DFT results

compound; symmetry; functional; CIELAB lightness L*; colour parameter a*; b* (CIELAB color); metric chroma C*ab
La-Mg-Ag compound La2Mg6Ag; C2/m, no. 12; r2SCAN meta-GGA; 83; -2; 9; 9
Y-Pd-Sn compound YPd4Sn6; I-42m, no. 121; r2SCAN meta-GGA; 80; -2; -2; 3